compound  space group  system  theory  specific surface energy [J/m²]
Te2BrCl  C2/m  (30-2) surface  r²SCAN+rVV10  0.15
N2 O1 Zr6(101) slab  Pnnm, orthorhombic  -  r2SCAN  2.22
Ni1 O6 Sr2 Ta1(100) slab  I4/m, tetragonal  -  r2SCAN  1.33
TiPd2Al3  P4/mmm  (001) surface  r2SCAN  1.96
Cr2TeO6  P42/mnm  (110) surface  r²SCAN+U  1.35
In2 Pt2 Sc1(010) slab  Pmmn, orthorhombic  -  r²SCAN+rVV10  1.32
Ba3 Ga1 N3(10-11) slab  P6_3/m, hexagonal  -  r2SCAN  0.49
Rh1 Tc8(100) slab  I4/mmm, tetragonal  -  r2SCAN  2.66
Zr2CBi  P63/mmc  (0001) surface  r2SCAN  1.06
As1 F6 Ga1(11-20) slab  R-3, rhombohedral  -  r²SCAN+rVV10  0.19
Be1 Cd1 Ge2 P4(121) slab  I-4, tetragonal  -  r2SCAN  0.84
Hg1 La3 O2(013) slab  Immm, orthorhombic  -  r2SCAN  0.85